| Crystal | System | Functional | Remark | Result |
|---|---|---|---|---|
| N in place of O in the a-SiO2 stack between Ru(0001) electrodes, with an added 1.1 O/nm² | 2-fold Si-coordinated site in a-SiO2, 4.4 Å from the electrode's outermost plane at interface 1, 10.5×10¹³ cm⁻² | LAK | one site in one model | number of electrons the electrode gains from the defect, from Bader analysis -0.45; Q_Bader(N) -2.20 e |
| Al substituting for Si in a stack of amorphous SiO2 sandwiched between Mo(110) electrodes, with 1.8 nm⁻² of excess O | 4-fold O-coordinated site in a-SiO2, 3.2 Å from the electrode's outermost plane at interface 1, 8.9×10¹³ cm⁻² | DFT-r2SCAN | one site in one model | number of electrons the electrode gains from the defect, from Bader analysis -0.35; shortest bond length of the Al atom, to O 1.71 Å; Q_Bader(Al) 2.58 e |
| TiN(001)/m-HfO2(010)/TiN(001) stack with an interstitial H | distance to the outermost electrode plane 1.7 Å, interface 1, sheet density 9.4×10¹³ cm⁻² | DFT-PBEsol | one site in one model; includes another atom's leaving its site | number of electrons the electrode gains from the defect, from Bader analysis -0.31; Q_Bader(H) -0.59 e |
| O_i in an a-HfO2 stack with TaN(001) electrodes on both sides | distance to the outermost electrode plane 1.9 Å, interface 2, sheet density 8.0×10¹³ cm⁻² | DFT-PBEsol | one site in one model | number of electrons the electrode gains from the defect, from Bader analysis -1.04; Q_Bader(O) -1.27 e |
| lanthanum substituted for hafnium in a stack of orthorhombic Hf0.5Zr0.5O2 sandwiched between TiN(111) electrodes with 5.6 extra oxygen atoms per square nanometer | 2.8 Å from the electrode's outermost atomic layer at interface 1, bonded to 7 O, 6.3×10¹³ cm⁻² | DFT-r2SCAN | one site in one model | number of electrons the electrode gains from the defect, from Bader analysis -0.37; shortest bond length of the La atom, to O 2.23 Å; Q_Bader(La) 2.00 e |
| an O vacancy in a stack of amorphous Al2O3 between Ru(0001) electrodes | 2.1 Å from the electrode's outer plane at interface 1, at a site bonded to 2 Al + 1 Ru, 10.5×10¹³ per cm² | DFT-HSE06 | one site in one model; run without spin | number of electrons the electrode gains from the defect, from Bader analysis 1.16 |
| oxygen vacancy in a metal-insulator-metal structure with amorphous HfO2 and Pt(111) electrodes | 4-fold Hf-coordinated site in a-HfO2, 3.7 Å from the electrode's outermost plane at interface 2, 9.9×10¹³ cm⁻² | LAK | one site in one model; includes another atom's leaving its site; run without spin | number of electrons the electrode gains from the defect, from Bader analysis 0.81 |
| Si on Hf's site in a stack of monoclinic HfO2(010) between Mo(110) electrodes | 2.9 Å from the electrode's outer plane at interface 1, at a site bonded to 1 Mo + 5 O, 9.4×10¹³ per cm² | DFT-PBEsol | one site in one model; includes another atom's leaving its site | number of electrons the electrode gains from the defect, from Bader analysis -0.73; Q_Bader(Si) 1.95 e |
| oxygen vacancy in an O-excess (6.2 nm⁻²) stack of amorphous HfO2 between W(110) electrodes | interface 1, 1.5 Å from the electrode's outermost plane, site bonded to 1 Hf and 2 W, 8.8×10¹³ /cm² | DFT-PBEsol | one site in one model | number of electrons the electrode gains from the defect, from Bader analysis 0.88 |
| Cl_O point defect in a-HfO2 sandwiched by Ru(0001) contacts | interface 1, 1.9 Å from the electrode's outermost plane, site bonded to 3 Hf and 1 Ru, 10.5×10¹³ /cm² | DFT-PBEsol | one site in one model; includes another atom's leaving its site | number of electrons the electrode gains from the defect, from Bader analysis 0.40; Q_Bader(Cl) -0.58 e |
| interstitial H in a TiN(001)/a-SiO2/TiN(001) stack with an excess of 1.7 O per nm² | distance to the outermost electrode plane 2.0 Å, interface 1, sheet density 8.6×10¹³ cm⁻² | DFT-r2SCAN | one site in one model | number of electrons the electrode gains from the defect, from Bader analysis -0.67; shortest bond length of the H atom, to Si 1.58 Å; Q_Bader(H) -0.69 e |
| Al on Hf's site in a stack of amorphous HfO2 and amorphous SiO2 between TiN(001) electrodes with 1.7 more O per nm² | 2.4 Å from the electrode's outer plane at interface 1 (with the amorphous HfO2), at a site bonded to 1 N + 6 O, 8.6×10¹³ per cm² | DFT-r2SCAN | one site in one model | number of electrons the electrode gains from the defect, from Bader analysis -0.38; shortest bond length of the Al atom, to O 1.83 Å; Q_Bader(Al) 2.58 e |
| N on O's site in a stack of amorphous SiO2 between Pt(111) electrodes | 1.3 Å from the electrode's outer plane at interface 1, at a site bonded to 2 Pt + 1 Si, 9.9×10¹³ per cm² | DFT-HSE06 | one site in one model; run without spin | number of electrons the electrode gains from the defect, from Bader analysis 0.02; Q_Bader(N) -1.25 e |
| oxygen vacancy in an O-excess (6.2 nm⁻²) stack of amorphous Al2O3 between W(110) electrodes | 3-fold Al-coordinated site in a-Al2O3, 3.6 Å from the electrode's outermost plane at interface 2, 8.8×10¹³ cm⁻² | DFT-r2SCAN | one site in one model; only metastable here | number of electrons the electrode gains from the defect, from Bader analysis 0.03; nearest Al-Al distance spanning the vacancy 2.72 Å |
| O vacancy in a stack of monoclinic ZrO2(010) sandwiched between TiN(001) electrodes | within the monoclinic ZrO2 layer, d = 4.6 Å from the electrode's outermost plane, interface 1, 3 Zr neighbours, 9.2×10¹³ cm^-2 | LAK | one site in one model; includes another atom's leaving its site | number of electrons the electrode gains from the defect, from Bader analysis 0.45 |
| interstitial H in a TiN(001)/a-Al2O3/TiN(001) stack with an excess of 5.2 O per nm² | distance to the outermost electrode plane 2.5 Å, interface 1, sheet density 8.6×10¹³ cm⁻² | DFT-PBEsol | one site in one model | number of electrons the electrode gains from the defect, from Bader analysis 0.31; Q_Bader(H) 0.61 e |
| oxygen vacancy in a metal-insulator-metal structure with amorphous Al2O3 and Pt(111) electrodes | 3-fold Al-coordinated site in a-Al2O3, 7.5 Å from the electrode's outermost plane at interface 1, 9.9×10¹³ cm⁻² | LAK | one site in one model; includes another atom's leaving its site; run without spin | number of electrons the electrode gains from the defect, from Bader analysis 1.17 |
| La on Si's site in a stack of amorphous SiO2 between TaN(001) electrodes with 4.0 more O per nm² | 3.7 Å from the electrode's outer plane at interface 1, in the amorphous SiO2, at a site bonded to 4 O, 8.0×10¹³ per cm² | DFT-HSE06 | one site in one model; includes another atom's leaving its site | number of electrons the electrode gains from the defect, from Bader analysis -0.37; Q_Bader(La) 2.30 e |
| Al on Zr's site in a stack of orthorhombic Hf0.5Zr0.5O2 between W(001) electrodes with 6.0 more O per nm² | sheet concentration 7.5×10¹³/cm², in orthorhombic Hf0.5Zr0.5O2 at a position bonded to 7 oxygen atoms, 3.1 Å off the electrode's outermost atomic layer at interface 1 | DFT-r2SCAN | one site in one model | number of electrons the electrode gains from the defect, from Bader analysis -0.36; shortest bond length of the Al atom, to O 1.81 Å; Q_Bader(Al) 2.58 e |
| an O vacancy in a stack of amorphous Al2O3 between Mo(110) electrodes with 6.2 more O per nm² | 9.6 Å from the electrode's outer plane at interface 2, in the amorphous Al2O3, at a site bonded to 3 Al, 8.9×10¹³ per cm² | LAK | one site in one model; unstable Bader basins | number of electrons the electrode gains from the defect, from Bader analysis 0.00 |
| Al on Hf's site in a stack of monoclinic HfO2(001) between Ti3AlC(001) electrodes | 2.8 Å from the electrode's outer plane at interface 1, at a site bonded to 6 O, 7.5×10¹³ per cm² | DFT-PBEsol | one site in one model | number of electrons the electrode gains from the defect, from Bader analysis -0.09; Q_Bader(Al) 2.52 e |
| N_O point defect in a-ZrO2 sandwiched by Pt(111) contacts | interface 1, 1.0 Å from the electrode's outermost plane, site bonded to 1 Pt and 3 Zr, 9.9×10¹³ /cm² | LAK | one site in one model; the defect moves or rebonds away from this site; run without spin | number of electrons the electrode gains from the defect, from Bader analysis 0.06; Q_Bader(N) -0.95 e |